Calculated properties

crystal, space group, case, method, remark, result
quartz (SiO2), P3221, "C dopant on a Si site paired with an O vacancy defect, M_tot = 1 μ_B at q = +1, M_tot = 0 μ_B at q = 0, metastable state at q = +1", HISS, "one charge is never the lowest (negative U); one vibration describes it poorly; from an extrapolated curve; such barriers missed their lab check, and real ones can be far lower", classical capture barrier from the configuration-coordinate curves (hole capture at charge 0) 0.01 eV
4H-SiC, -, "Mg dopant on a Si site paired with a Si-on-C antisite defect, on the quasi-cubic site of C and the quasi-cubic site of Si, net spin 0 μB at charge 0 and 1 μB at charge -1", DD-r²SCAN, "such barriers missed their lab check, and real ones can be far lower", classical capture barrier from the configuration-coordinate curves (electron capture at charge 0) 1.69 eV; Marcus capture barrier (electron capture at charge 0) 1.79 eV; classical capture barrier from the configuration-coordinate curves (hole capture at charge -1) 1.56 eV; Marcus capture barrier (hole capture at charge -1) 0.96 eV
baddeleyite-type HfO2, -, "N dopant on an O site paired with an O vacancy defect, on O bonded to 4 Hf at 2.20 Å on average and O bonded to 3 Hf at 2.08 Å on average, magnetization 1 μB per cell at charge 0 and 0 μB per cell at charge -1, not the lowest-energy form at charge -1", HISS, "such barriers missed their lab check, and real ones can be far lower", classical capture barrier from the configuration-coordinate curves (electron capture at charge 0) 0.04 eV; Marcus capture barrier (electron capture at charge 0) 0.03 eV
β-Ga2O3, C2/m, "C dopant on an O site paired with a H interstitial, O site with 3 Ga ligands, mean bond length 1.91 Å, net spin moment 1 μB when the charge is +2 and 0 μB when it is +1, metastable geometry at charge +1", HISS, "it has rearranged away from the named sites; one charge is never the lowest (negative U); such barriers missed their lab check, and real ones can be far lower", classical capture barrier from the configuration-coordinate curves (electron capture at charge +2) 0.06 eV; Marcus capture barrier (electron capture at charge +2) 0.08 eV
diamond cubic Si, -, "substitutional Bi paired with substitutional C, spin magnetic moments of 1 and 0 μB in charge states 0 and -1, respectively", HSE06, "from an extrapolated curve; such barriers missed their lab check, and real ones can be far lower", classical capture barrier from the configuration-coordinate curves (hole capture at charge -1) 1.44 eV
alpha-Al2O3, R-3c, "As on O's site, net spin 0 μB at charge +5 and 1 μB at charge +4", HISS, "it has rearranged away from the named sites; an unsure charge correction; such barriers missed their lab check, and real ones can be far lower", classical capture barrier from the configuration-coordinate curves (hole capture at charge +4) 0.41 eV; Marcus capture barrier (hole capture at charge +4) 0.36 eV
HfZrO4, Pc, "O vacancy defect paired with an O vacancy defect, Hf2Zr2-coordinated O site (⟨d⟩ 2.19 Å) and Hf2Zr2-coordinated O site (⟨d⟩ 2.19 Å), net magnetization 1 μB at charge +1, 0 μB at charge 0, charge +1 in a metastable form", r2SCAN, "such barriers missed their lab check, and real ones can be far lower", classical capture barrier from the configuration-coordinate curves (electron capture at charge +1) 0.14 eV; Marcus capture barrier (electron capture at charge +1) 0.14 eV
wurtzite ZnO, -, "Ag dopant on a Zn site paired with an O vacancy defect, spin magnetic moments of 1 and 0 μB in charge states 0 and -1, respectively", HSE06, "one charge is never the lowest (negative U); such barriers missed their lab check, and real ones can be far lower", classical capture barrier from the configuration-coordinate curves (electron capture at charge 0) 0.00 eV; Marcus capture barrier (electron capture at charge 0) 0.01 eV; Marcus capture barrier (hole capture at charge -1) 0.23 eV